Simulation summary

formula  symmetry  theory  optical absorption per unit volume of a small spherical particle in water between 400 and 700 nm [μm²/μm³]  optical absorption per unit volume of a small spherical particle in water between 700 and 1350 nm [μm²/μm³]
ScCuZn11  C2/m  DFT (r2SCAN)  10  4.2
SrCa2Ag6  P6/mmm  DFT (r2SCAN)  30  7.9
NiPtP  P2_1/m  DFT (r2SCAN)  18  5.1
La2CuZn4Ga3  P-4m2  DFT (r2SCAN)  16  6.1
Pt7Ag4  C2/m  DFT (r2SCAN)  16  2.7
HfCuSi  Pnma  DFT (r2SCAN)  13  5.8
ScInAl2  P4/mmm  DFT (r2SCAN)  10  4.4
Pt3AuO6  Cmmm  DFT (r2SCAN)  11  2.7
YRh2B2  I4/mmm  DFT (r2SCAN)  18  7.3
Ca2Ni2Ga  C2/c  DFT (r2SCAN)  22  4.9
HfNb2Ga  Cmcm  DFT (r2SCAN)  15  4.3
Mg2TiRh4Sn  P4/mmm  DFT (r2SCAN)  12  5.0
L12 FePd3  -  DFT (r2SCAN)  12  3.6
BaCu2As2  I4/mmm  DFT (r2SCAN)  19  15
LaPd4In2Ga  R-3m  DFT (r2SCAN)  28  4.2
ScAu4Si2  Cmmm  DFT (r2SCAN)  16  5.6